formula	system	theory	remark	result
CH₂OH* → CH₂* + OH* on the Si-terminated HfSi(210) surface (b < c < a)	-	optB88-vdW//rev-vdW-DF2	the same calculation in rev-vdW-DF2 missed its lab check	activation barrier relative to the adsorbed reactant 0.32 eV
dissociation of adsorbed CF₃C(O)₂CHC(CF₃)O into hfac* and O* on Rh(100)	hfac: hexafluoroacetylacetonate	optB88-vdW//rev-vdW-DF2	the same calculation in rev-vdW-DF2 missed its lab check; the barrier may be too low, as DFT didn't follow the whole path	activation barrier relative to the adsorbed reactant 0.38 eV
CH₂C(CH)NH* → CH₂C(CH)N* + H* on Al/Cu-terminated θ-CuAl₂(101)	-	optB88-vdW//rev-vdW-DF2	the same calculation in rev-vdW-DF2 missed its lab check; a pose that displaces a surface atom is lower	activation barrier relative to the adsorbed reactant 1.07 eV
reaction HI* → H* + I* on Ru(0001) precovered with 1.3 hfac per nm²	1.59 nm² cell, hfac: hexafluoroacetylacetonate	r²SCAN+rVV10//rev-vdW-DF2	the same calculation in rev-vdW-DF2 missed its lab check on clean surfaces' barriers; the saddle is mainly another motion than the bond's breaking	activation barrier relative to the adsorbed reactant 0.07 eV; reverse barrier height, E_b,rev, from products at infinite separation on the surface 2.47 eV
dissociation of adsorbed Co(CH₃CH(CH₃)NC(CH₃)NC(CH₃)CH₃) into adsorbed Co and adsorbed CH₃CH(CH₃)NC(CH₃)NC(CH₃)CH₃ on Co/Si-terminated CoSi(100)	-	r²SCAN+rVV10//rev-vdW-DF2	the same calculation in rev-vdW-DF2 missed its lab check; the energy of spin polarization is rev-vdW-DF2's; the path may rise further; only an estimate, as no saddle converged; the slab's lower magnetic state isn't used	activation barrier relative to the adsorbed reactant 1.15 eV
the reaction Ir(acac)(CO)2* → Ir(acac)(CO)* + CO* on Ir(111) precovered with 23.0 B per nm²	1.61 nm² cell, acac: acetylacetonate	optB88-vdW//rev-vdW-DF2	the same calculation in rev-vdW-DF2 missed its lab check on clean surfaces' barriers; the layer has a lower arrangement that the search missed; the barrier may be far too high, as the path may not begin at the reactant's lowest pose; the surface itself rearranges; the search may have missed a lower arrangement of the layer	activation barrier relative to the adsorbed reactant 0.64 eV; E_a,app (from the gas-phase reactant) -1.91 eV
the reaction MoCp(CO)2(NO)* → MoCp(CO)(NO)* + CO* on Mo(321) precovered with 10.8 NH per nm²	1.67 nm² cell	rev-vdW-DF2	this method missed its lab check on clean surfaces' barriers; the surface itself rearranges; an adsorbed state may be short-lived; it may split as it lands; the saddle has no imaginary mode on a rigid slab; an earlier saddle may be higher; the top lies below the separated reactants or products	activation barrier relative to the adsorbed reactant -0.10 eV
the reaction CHC(C)O* → CCO* + CH* on Al/Ru-terminated RuAl(110)	-	r²SCAN+rVV10//rev-vdW-DF2	the same calculation in rev-vdW-DF2 missed its lab check; the slab's lower magnetic state isn't used	activation barrier relative to the adsorbed reactant 0.13 eV
the reaction Hf(NH2)CpCl* → HfCp(NH)Cl* + H* on Hf/N-terminated HfN(100)	-	RPBE//rev-vdW-DF2	the barrier may be too low, as DFT didn't follow the whole path	activation barrier relative to the adsorbed reactant 0.87 eV
the reaction Ni(acac)2* → Ni(CH3C(O)CC(CH3)O)(acac)* + H* on Al/Ni-terminated NiAl(110) precovered with 11.0 H per nm²	1.64 nm² cell, acac: acetylacetonate	optB88-vdW//rev-vdW-DF2	the same calculation in rev-vdW-DF2 missed its lab check on clean surfaces' barriers	activation barrier relative to the adsorbed reactant 2.40 eV; E_a,app (from the gas-phase reactant) 0.37 eV; E_TS(covered) − E_TS(clean), both relative to the gas phase 0.44 eV
reaction Al(CH3CH(CH2)CH3)(N(CH3)2)* → Al(N(CH3)2)* + CH3CH(CH2)CH3* on Al-terminated D023-ZrAl3(110)	-	r²SCAN+rVV10//rev-vdW-DF2	the same calculation in rev-vdW-DF2 missed its lab check	activation barrier relative to the adsorbed reactant 0.84 eV
the reaction CH3C(CH2)N* → CH3C(CH)N* + H* on Ni/Si-terminated NiSi(010) (axes b < a < c)	-	RPBE//rev-vdW-DF2	-	activation barrier relative to the adsorbed reactant 1.23 eV
reaction HCl* → Cl* + H* on Al/Cu-terminated η2-CuAl(001) (axes b < c < a)	-	r²SCAN+rVV10//rev-vdW-DF2	the same calculation in rev-vdW-DF2 missed its lab check	activation barrier relative to the adsorbed reactant 0.04 eV; E_a,app (from the gas-phase reactant) -0.30 eV
step cyclo[C(CH₃)(SiI₂)CHCHCHCH]* → (MeCp)* + SiI₂* on scandium/silicon-terminated ScSi(010) (axes c < a < b)	-	rev-vdW-DF2	this method missed its lab check; a pose with a barely broken bond is lower; the path may rise further; only an estimate, as no saddle converged; a reactant or product has no intact minimum; further bonds break past the saddle	activation barrier relative to the adsorbed reactant 0.31 eV